Simulation summary

HSE predicts that a (110)-oriented surface of FeCoGaSi (iron cobalt gallium silicide) in No. 216 (thickness t = 5.9 Å) has a computed bandgap of 0.00 eV. HSE predicts that a (101)-oriented surface of Nb₅Mo₄ intermetallic in No. 139 (thickness t = 12.1 Å) has a computed bandgap of 0.00 eV. HSE predicts that AsS₅Zr₄ in No. 12 has a computed bandgap of 0.00 eV. GGA-PBEsol gives Ta6FeRu in C2/m a DOS within ~0.4 eV of EF of 0.709 states/eV per atom. HSE gives cadmium incorporated on the aluminum sublattice (site 2 of 6) in Al₆GaNP₆ in No. 8 (substitution level 1/18) (remark: doubtful) an energy of substitution of 2.58 eV. MS0 gives CaTiIr₂Ge (calcium titanium iridium germanide) in No. 119 a DOS within ~0.4 eV of EF of 0.624 states/eV per atom. r²SCAN gives a (010)-oriented surface of Ag₂CuAl₂ intermetallic in No. 44 (thickness t = 3.8 Å) an electron work function of 4.08 eV. rVV10 predicts that aluminum incorporated on the gallium sublattice (site 2 of 4) in Ga₄In₄SeTe₇ in No. 6 (substitution level 1/8) has an energy of substitution of -0.12 eV. r²SCAN+D3(BJ) gives a neutral vacancy on the molybdenum sublattice (site 2 of 3) in Mo₃SSe₇Ta in No. 156 (simulation box of 36 atoms) a mean outward relaxation of the nearest neighbours around the defect of 0.033 Å and a max. displacement of host atoms of 0.070 Å. optB88-vdW gives the ordered Rb₀.₅Li₀.₅Br(100) surface in No. 71 (thickness t = 10.7 Å) (remark: doubtful: it includes the strain energy of another functional's geometry) a γ_surf of 0.35 J/m^2. HSE gives CuZnBi intermetallic in No. 216 a formation energy per atom of 0.05 eV atom⁻¹. HSE06+D3(BJ) gives lutetium incorporated on the scandium sublattice in ClHSc in No. 166 (substitution level 1/8) an energy of substitution of 0.09 eV. GGA-PBEsol predicts that a (110)-oriented surface of La₅YAg₄ intermetallic in No. 123 (thickness t = 7.9 Å) has a DOS within ~0.2 eV of EF of 1.361 states/eV per atom. AM05 predicts that GeLi₄Pb₂S₄Se₄Sn in No. 3 has a computed bandgap of 1.63 eV. PBEsol+DMFT predicts that CoNi₃Cu₄ intermetallic in No. 99 has a maximum PM-phase persistent d-shell moment of 1.372 Bohr magnetons and a largest instantaneous d-shell magnetic moment of 1.755 Bohr magnetons. GGA-PBEsol predicts that a neutral vacancy on the antimony sublattice in HoPtSb (holmium platinum antimonide) in No. 216 (simulation box of 24 atoms) has a DOS within ~0.4 eV of EF of 1.750 states/eV per atom, an electron spin polarization in an energy window around EF of -85.60 %, a net spin magnetisation per cell of 30.07 Bohr magnetons and a largest on-site spin moment of 3.703 Bohr magnetons. SevenNet-0 (machine-learned potential) gives copper incorporated on the titanium sublattice (site 2 of 2) in D024 Pt₃Ti (substitution level 1/8) an energy of substitution of 2.73 eV. GGA-PBEsol predicts that Ti substituting for Mn in Li2MnBr5 in Cm (1 in 4) has an energy of substitution of -2.36 eV. OFR2 predicts that Ge₃O₄Se₂ in No. 1 (remark: doubtful: the cell and its end members may not have kept one structure) has a mixing energy relative to GeO₂ and GeSe₂ in the P3121 structure of 61.06 meV per atom. optPBE-vdW gives a (001)-oriented surface of Ni₈Al intermetallic in No. 139 (thickness t = 5.2 Å) an electron work function of 5.07 eV. HSE gives lanthanum incorporated on the strontium sublattice in Sr₂CuO₃ (strontium copper oxide) in No. 71 (substitution level 1/10) a DOS within ~0.4 eV of EF of 0.122 states/eV per atom. r²SCAN+D3(BJ) gives arsenic incorporated on the oxygen sublattice (site 1 of 2) in Rh2O3(II)-type Al₂O₃ (substitution level 1/24) a net spin magnetisation per cell of 1 Bohr magnetons and a largest on-site spin moment of 0.310 Bohr magnetons. OFR2 predicts that Nb substituting for Ge in β-MoGe2 in I4/mmm (1 in 18) has a DOS within ~0.4 eV of EF of 0.303 states/eV per atom. HISS predicts that Co₅NiB₂ (cobalt nickel boride) in No. 5 has a computed bandgap of 0.00 eV.